Computed values

LuTlSe₂ [R-3m], neutral interstitial O, 28-atom host supercell, chemical potentials taken from the elemental phases by r2SCAN → formation energy -1.0 eV
BaMg₂Sb₂ [P-3m1], (10-11) slab, film thickness 11.2 Å by PBE → ionization energy 4.6 eV
ZrPtSe₄ [P2/m], nanosheet, 1 ML by PBE+D3(BJ) (remark: doubtful: the gap is so narrow that the bands may be crossed or inverted) → calculated smallest direct gap 0.538 eV
zincblende gallium antimonide, (110) slab, film thickness 8.6 Å by PBE (remark: doubtful: it includes the strain energy of another functional's geometry) → surface energy 0.4 J/m²
Y2Ni2SiTe [R3m], La substituting for Y (site 1 of 2), 1 in 8 by MACE-MPA-0 (machine-learned potential) → substitution energy 0.1 eV
LiHgP [R3m], Cu at the Hg position, doped at 1 in 8, biaxially strained by +3% in the (111) plane by PBE → lattice constant a 4.486 Å, lattice constant c 10.28 Å, mean distance from the doped site to its 4 nearest neighbours 2.509 Å, change in volume per atom -2.068 %
KCo₂In₉ [P6/mmm] by LDA → calculated band gap 0.0 eV
Si₄GeC₃ [P-43m], N at the Ge position, substitution level 1/4 by PBE → substitution energy -4.3 eV